First-principles data

formula	case	method	remark	XPS binding-energy shift of O 1s from the same atom's defect-free value [eV]
SiO2 on Si(001) under 1.5% biaxial compression	O atom (bonded to 2 Si at 1.63 to 1.65 Å with an angle of 132°; 3.3 Å from the defect's centre; 1.8 Å into the amorphous SiO2 from the interface) at an O vacancy (charge 0; 0.4 Å into the Si from the interface) in a stack	r2SCAN ΔSCF on HSE06 geometries	atoms' shifts narrowly missed their lab check; one small model of the interface	0.04